Calculated properties

Compound & Functional & Remark & Result \\
\hline
I-42d ZnSiAs2(110) on P-4m2 AlGaAs2(112) [zincblende (110)], fit 3 & HSE06 & not checked against measurements & Ev(ZnSiAs₂) - Ev(AlGaAs₂) 0.11 eV; Ec(ZnSiAs₂) - Ec(AlGaAs₂) 0.04 eV \\
CuGaS₂(110) on top of GaP(110) & r2SCAN+rVV10 with dielectric-dependent hybrid r2SCAN band edges & - & Ev(CuGaS₂) - Ev(GaP) -0.08 eV \\
FeAs₂(010) on top of GaP(110) & r2SCAN+rVV10 with HSE06 band edges & - & Ev(FeAs₂) - Ev(GaP) -0.38 eV; Ec(FeAs₂) - Ec(GaP) -1.27 eV \\
InGaP₂(100) [zincblende (110)] on top of AgAlSe₂(101) & r2SCAN+rVV10 with HSE06 band edges & - & Ev(InGaP₂) - Ev(AgAlSe₂) 0.42 eV; Ec(InGaP₂) - Ec(AgAlSe₂) -0.11 eV \\
InN(10-10) on top of NbO₂(100) & r2SCAN+rVV10 with HSE06 band edges & - & Ev(InN) - Ev(NbO₂) -0.46 eV; Ec(InN) - Ec(NbO₂) -1.30 eV \\
ZnSnSb₂(100) on top of cubic CdSe(100), lattice match 3 & r2SCAN+rVV10 & not checked against measurements & Ev(ZnSnSb₂) - Ev(CdSe) 1.69 eV; Ec(ZnSnSb₂) - Ec(CdSe) 0.83 eV \\
Ga₂AsP(100) [zincblende (110)] on top of AlInP₂(100) [zincblende (110)] & r2SCAN+rVV10 & not checked against measurements & Ev(Ga₂AsP) - Ev(AlInP₂) 0.42 eV; Ec(Ga₂AsP) - Ec(AlInP₂) 0.00 eV \\
cubic CdSe(110) on top of CaPtO₃(110) & r2SCAN+rVV10 with HSE06 band edges & - & Ev(CdSe) - Ev(CaPtO₃) -0.37 eV; Ec(CdSe) - Ec(CaPtO₃) -2.09 eV \\